## MgZnGe2As4 [I-4]
r²SCAN+SOC results
hole effective mass (harmonic mean over directions): 0.125 m_e

## LaAs2O4Br [P4/mmm]
HLE17 results
remark: doubtful
hole effective mass (harmonic mean over directions): 1.121 m_e